a substrate-free film of 5 cation planes cleaved parallel to (111) from a rhombohedral HfO2 crystal (R3) (indexed on a 5.1 × 5.1 × 5.1 Å cell, with 2 H2O taken up on each face per 44 Å² cell, faces named by its polarization as cut) was studied in r²SCAN on r²SCAN+rVV10 geometries (remark: not checked against measurements; the film left that phase as it relaxed, and what it became depends on the search), where its excess energy per surface area (mean of both faces, relative to the crystal and free H2O at 0 K) equals -0.012 J/m² and its energy relative to the bulk monoclinic (P21/c) phase and free H2O at 0 K equals 200.3 meV per cation.
An O atom (bonded to 1 Ga and 2 Zn; 2.83 Å from the defect) at an O vacancy holding one H (charge +1; as H on metal; the missing O was bonded to 1 Ga and 3 Zn; nearest metals Zn at 1.5 Å, Zn at 2.1 Å, Zn at 2.1 Å, Ga at 2.4 Å and Zn at 3.4 Å) in non-crystalline Ga-Zn oxide of metal composition Ga:Zn = 1:5 was studied in HSE06 on r²SCAN geometries (remark: such values missed their lab check; a learned potential made the glass), where its quadrupole coupling C_Q of ¹⁷O equals 4.10 MHz.
Within r2SCAN, an In atom (neighbours O at 2.07, 2.11, 2.14, 2.17 and 2.20 Å; nearest metal Zn at 3.06 Å; 2.31 Å from the defect) at an O vacancy (charge +2; the missing O was bonded to 2 In, 1 Ga and 1 Zn; nearest metals In at 2.3 Å, Zn at 2.4 Å, In at 2.5 Å, Ga at 2.8 Å and Zn at 3.3 Å) in amorphous InGaZnO4 (remark: not checked against measurements; a learned potential made the glass; without the cell's charged background, about 0.2 eV higher per unit of positive charge; with the core hole its sign may differ) is found to have an initial-state In 1s binding-energy shift (relative to its element's mean in the defect-free film) of 0.52 eV and an initial-state In 1s binding-energy shift (relative to the same atom without the defect) of 0.51 eV.
a doubly H-occupied O vacancy in amorphous indium gallium zinc oxide (In:Ga:Zn = 3:1:1) (mean over sites, EF = Ec, versus ½O2 and ½H2) was studied in HISS (remark: a learned potential made the glass; not checked against measurements), where its formation energy (charge +2) equals 2.96 eV and its formation energy (charge 0) equals 3.91 eV.
An interstitial N atom in zincblende indium antimonide was studied in HSE06 (remark: a lower state may be missing; this method missed its lab check), where its highest stable charge equals 1 e and its lowest stable charge equals 0.00 e.
the gas-phase dissociative ionization e⁻ + CrO → Cr + O⁺ + 2 e⁻ was studied in ωB97M-V//ωB97X-D3(BJ) (remark: not checked against measurements), where its thermochemical threshold energy at 0 K equals 18.00 eV.
the reaction SiHOCH3* → CH3O* + SiH* on Si-terminated NbSi2(10-12) was studied in harmonic transition-state theory on RPBE//rev-vdW-DF2, where its log10 of the backward rate constant in s⁻¹ (300 °C, per site at unit coverages) equals 7.0.
The etch step (*Si)GeH2F → *SiF + GeH2(g) (GeH2 leaving) on H/Si(111) at a coverage of one H on every top-layer Si atom (periodic slab with a lateral area of 1.15 nm²) was studied in HSE06-D3(BJ)//r²SCAN+rVV10 (remark: its k-points omit Γ, so the gap may be too wide), where its calculated gap of the thin slab with its surface states (before the step) equals 1.85 eV, its highest occupied level of the slab (before the step, relative to vacuum) equals -5.49 eV, its lowest unoccupied level of the slab (before the step, relative to vacuum) equals -3.63 eV, its calculated gap of the thin slab with its surface states (after the step, with any gaseous product gone) equals 1.84 eV, its highest occupied level of the slab (after the step, with any gaseous product gone, relative to vacuum) equals -5.50 eV and its lowest unoccupied level of the slab (after the step, with any gaseous product gone, relative to vacuum) equals -3.66 eV.
Within HSE06-D3//r²SCAN+rVV10, Sn(NMe2)4 adsorbed on α-cristobalite SiO2(101) with 2.4 OSiMe3 and 2.4 OH per nm² (molecular adsorbate, areal density 0.61 nm⁻²) (remark: not checked against measurements; one of several forms of this termination; at best metastable, as a reacted form is lower in r2SCAN+rVV10) is found to have an adsorption energy (negative if bound) of -0.81 eV.
Within r²SCAN+rVV10, wurtzite-type AlN containing Hf at 12.5% of cation sites and charge-balancing cation vacancies at 4.17% of cation sites (zero pressure, one Al40Hf6N48 SQS) (remark: not checked against measurements) is found to have a lattice constant a of 3.180 Å and a lattice constant c of 4.955 Å.
The reaction HCOOH → O2CH* + H* (by O-H scission, opening one of the surface's Si-N bonds) on amorphous Si3N4 with 4.3 NH2 and 4.3 NH per nm² (1.16 nm² cell) was studied in ωB97M-V//r²SCAN+rVV10 (remark: r2SCAN+rVV10 missed its lab check on barriers; its edge-sharing tetrahedra may be unusually reactive; one patch of a glass that a learned potential made; the saddle may be that of another motion; the slab has a lower form), where its activation barrier (from the adsorbed state) equals 0.37 eV, its transition-state energy (relative to the separated reactants) equals -0.54 eV and its largest barrier from a minimum on the path itself equals 0.50 eV.
SiClI2 adsorbed on Si-terminated PtSi(011) (axes b < a < c) was studied in RPBE//rev-vdW-DF2 (remark: the same calculation in rev-vdW-DF2 missed its lab check; a bond is so stretched that an adsorbate may be little more than its pieces), where its formation energy (against HCl(g), SiH4(g), HI(g) and H2(g)) equals -2.37 eV.
Within DD-RSH-CAM, an interstitial Li atom in Al7InN8 in Cm (ordered alloy) is found to have a distance from the Li atom to its nearest neighbour, N (charge +1) of 1.87 Å.
Within HSE06, a vacancy on the Al sublattice in theta-alumina in C2/m (charge -2, spin 1/2, on the Al site with 4 O at a mean 1.77 Å, about Cs symmetry, nucleus: Al with 6 O at 1.85 to 2.02 Å, 1.9 Å from the atom with the most spin, mean of 2 alike) (remark: the isotropic part lacks core polarization) is found to have an isotropic ²⁷Al hyperfine coupling a of -24.3 MHz and an axial ²⁷Al hyperfine coupling b (A∥ = a + 2b) of 1.19 MHz.
the gas-phase ion-pair formation e⁻ + IrFCl → IrCl⁺ + F⁻ + e⁻ was studied in ωB97M-V//ωB97X-D3(BJ) (remark: not checked against measurements), where its thermochemical threshold energy at 0 K equals 10.31 eV.
Within r2SCAN, an interstitial Ru atom in monoclinic zirconia is found to have a distance from the Ru atom to its nearest neighbour, O (charge +4) of 1.91 Å, a distance from the Ru atom to its nearest neighbour, O (charge +3) of 1.99 Å, a distance from the Ru atom to its nearest neighbour, O (charge +2) of 2.04 Å, a distance from the Ru atom to its nearest neighbour, O (charge +1) of 2.07 Å, a distance from the Ru atom to its nearest neighbour, O (charge 0) of 2.07 Å and a distance from the Ru atom to its nearest neighbour, O (charge -2) of 2.03 Å.
Within HSE06, a Si dangling bond (backed by two Si and one O) with added H near the interface of HfO2/SiO2 on Si(001) (0.5 Å into the Si from interface 4, the lower (001) face of Si against SiO2) (remark: one site in one model) is found to have a net spin moment (charge state 0) of 0.00 μB.
Within r²SCAN+rVV10, polar orthorhombic (Pca21) ZrO2 with Ba on 3.12% of the cation sites and compensating vacancies on 1.56% of the O sites (biaxially strained (+3%) (111) film, single Zr31BaO63 SQS, coherent polarization reversal by exchange of the polar and nonpolar spacer layers) is found to have a mean travel of the anions relative to the cations of 0.454 Å and an effective charge of an anion over its travel of -1.95 e.
Within r2SCAN, interfacial Cu in the Ru(0001)/Ti-TiN(111) coincidence interface (Ti-terminated TiN) (most energetically favourable site, 1 impurity atom per 1.01 nm², cell matching 16:13, misorientation 13.9°, strain on TiN 0.3%/0.3%) (remark: an idealized interface, with no sites tried inside the TiN) is found to have a shortest Cu-Ti distance from the solute of 2.44 Å, a shortest Cu-Ru distance from the solute of 2.55 Å, a Bader charge of the Cu solute of -0.20 e, a Hirshfeld magnetic moment of the Cu solute of 0.00 μB and a Voronoi volume of the Cu solute of 13.9 Å³.
A free-standing (110) slab, 1.9 nm thick, of RuAl (ruthenium aluminide) in Pm-3m (thickness 9 ML, temperature 300 K, current direction [001], resolved by atomic-sphere weights) was studied in r2SCAN (remark: magnetic here, unlike the bulk, perhaps spuriously; functionals differ widely on its moments), where its share of the ballistic conductance (layer 1 from the top, Al/Ru) equals 12.1 %, its share of the ballistic conductance (layer 2 from the top, Al/Ru) equals 10.6 %, its share of the ballistic conductance (layer 3 from the top, Al/Ru) equals 10.3 %, its share of the ballistic conductance (layer 4 from the top, Al/Ru) equals 11.4 % and its share of the ballistic conductance (layer 5 from the top, Al/Ru) equals 11.4 %.
the reaction CH3CH2OH* → CH3CH2O* + H* on Co(0001) was studied in harmonic transition-state theory on rev-vdW-DF2 (remark: this method missed its lab check on barriers), where its log10 of the forward rate constant in s⁻¹ (200 °C) equals 6.7, its log10 of the forward rate constant in s⁻¹ (300 °C) equals 7.8, its log10 of the forward rate constant in s⁻¹ (400 °C) equals 8.6, its log10 of the backward rate constant in s⁻¹ (300 °C, per site at unit coverages) equals 0.4 and its log10 of the reaction probability per collision from the gas (300 °C) equals -3.2.
Within rev-vdW-DF2, adsorbed Al(CH3)Cl2 on the Al-terminated γ-TiAl(110) surface (remark: this method missed its lab check on binding energies) is found to have a harmonic free energy of adsorption at 10 Pa (200 °C) of -0.42 eV, a harmonic free energy of adsorption at 10 Pa (300 °C) of -0.15 eV and a harmonic free energy of adsorption at 10 Pa (400 °C) of 0.11 eV.
the perovskite compound BaTiO3 ((110) film at +2% biaxial strain, space group Cm, pseudocubic axes a ≤ b, single domain at 0 K and fixed strain) was studied in r²SCAN+rVV10 with PBEsol's Born charges and ε∞ (remark: this method missed its lab check; the cell is polar, so this may be a frozen ferroelectric's response), where its permittivity between fields of ±1 MV/cm (normal to the film) equals 41.6, its polarization induced by 1 MV/cm (normal to the film, in the stiffer sense) equals 3.60 μC/cm² and its energy density stored at 1 MV/cm (normal to the film, in the stiffer sense) equals 1.79 J/cm³.
Within HSE06 on r²SCAN geometries, an O atom (bonded to 1 In, 1 Ga and 1 Zn at 1.82 to 2.17 Å) in amorphous phase of In-Ga-Zn-O with 1:3:2 cation stoichiometry (pristine, quenched model 2) (remark: such values missed their lab check; a learned potential made the glass) is found to have a quadrupole coupling C_Q of ¹⁷O of 5.19 MHz.